First-principles data

According to r²SCAN+DMFT at 600 K, paramagnetic, LiCaCrF6 (P-31c) has a maximum root-mean-square z component of the instantaneous local moment in DMFT of 3.01 μB and a maximum single-axis long-lived local moment of the paramagnetic phase from DMFT of 2.93 μB. As measured, Fe2GeO4 (Fd-3m) has an optical gap of 2.3 eV (spinel, single crystal, approximate, optical absorption edge). At the PBEsol+DMFT at 600 K, paramagnetic level, brunogeierite (Fe$_2$GeO$_4$) shows a maximum root-mean-square z component of the instantaneous local moment in DMFT of 3.88 μB, a maximum single-axis long-lived local moment of the paramagnetic phase from DMFT of 3.86 μB and a PM-phase electronic gap within DMFT of 1.8 eV. According to r²SCAN+DMFT at 600 K, paramagnetic, Ag$_3$Ni$_4$ScO$_{12}$ (Im$\bar{3}$) has a maximum root-mean-square z component of the instantaneous local moment in DMFT of 1.33 μB, a maximum single-axis long-lived local moment of the paramagnetic phase from DMFT of 0.53 μB and a DMFT-calculated electronic gap of the paramagnet of 0.0 eV. At the r²SCAN+DMFT at 600 K, paramagnetic level, TiTaO$_4$ (I4$_1$md) shows a maximum root-mean-square z component of the instantaneous local moment in DMFT of 1.31 μB, a maximum single-axis long-lived local moment of the paramagnetic phase from DMFT of 0.94 μB and a PM-phase electronic gap within DMFT of 1.4 eV.